Q: What does r²SCAN give for AgScS2O8 (C2/m)?
A: The calculated band gap is 3.5 eV.

Task: estimate the HSE06 result for Cr1 Mo1 Ru6 (P-6m2, no. 187).
Answer: calculated band gap 0.0 eV

Task: estimate the WC result for C2 Nb1 V1 (P-6m2, no. 187) (external pressure of 5 GPa).
Answer: calculated band gap 0.0 eV

Task: estimate the optB88-vdW result for Pb2Sn2MgCdS6 (C2) (on the lattice of Pb2Sn2MgCdSe6) (remark: doubtful: a control may not isolate what it is meant to, or may not be quite as described).
Answer: calculated band gap 0.9 eV

Q: What does optB88-vdW give for C3 La2 Mo2 (C2/m, no. 12)?
A: The calculated band gap is 0.0 eV.

Task: estimate the r²SCAN+SOC result for Cu1 Ge4 Ir8 Li3 (I4/mmm, no. 139).
Answer: calculated band gap 0.0 eV

Task: estimate the HSE06+D3 result for C1 Cl2 F2 (Fdd2, no. 43) (external pressure of 4 GPa).
Answer: calculated band gap 7.5 eV

Task: estimate the optB88-vdW result for Ir6 Ni1 Ru1 (P4/mmm, no. 123).
Answer: calculated band gap 0.0 eV

Q: What does mBJ give for Ba1 Ca1 O6 Sn2 (P4/mmm, no. 123)?
A: The calculated band gap is 2.8 eV.

Task: estimate the EV93 result for Nb2 Pd1 Ta8 (C2/m, no. 12).
Answer: calculated band gap 0.0 eV

Task: estimate the GGA-PBEsol result for hexagonal SrNiO3 (P63/mmc) (+2.4% biaxial strain in the (11-20) plane).
Answer: calculated band gap 1.0 eV

Task: estimate the PBEsol+DMFT result for Ru1 Si2 (P4/mmm, no. 123).
Answer: calculated band gap 0.0 eV

Task: estimate the HSEsol+SOC result for Se2 Sn3 Te4 (P-3m1, no. 164).
Answer: calculated band gap 0.0 eV

Q: What does GGA-PBEsol give for Ge2 Nb1 Ta1 Zr2 (Immm, no. 71) (-2.4% equibiaxial strain in (001))?
A: The calculated band gap is 0.0 eV.

Q: What does WC give for Al1 Ga4 N8 Sc1 Y2 (Amm2, no. 38)?
A: The calculated band gap is 1.4 eV.

Q: What does LAK give for MnP-type ZrTe (Pnma, no. 62) (external pressure of 2 GPa)?
A: The calculated band gap is 0.0 eV.